[HISS] an In vacancy near the interface of HfO2 on In-terminated InAs(001), 1.0 Å into the InAs from interface 2, the lower cation-terminated (001) face of InAs against HfO2, at a site bonded to 2 As + 2 O (remark: one site in one model; one charge is only metastable; the defect moves or rebonds away from this site; the same calculation in HSE06 missed its lab check): Fermi level position above the InAs VBM where the stable charge state changes between +3 and +2 = 0.72 eV, Fermi level position above the InAs VBM where the stable charge state changes between +1 and 0 = 1.16 eV, Fermi level position above the InAs VBM where the stable charge state changes between +1 and -1 = 1.03 eV, Fermi level position above the InAs VBM where the stable charge state changes between 0 and -1 = 0.90 eV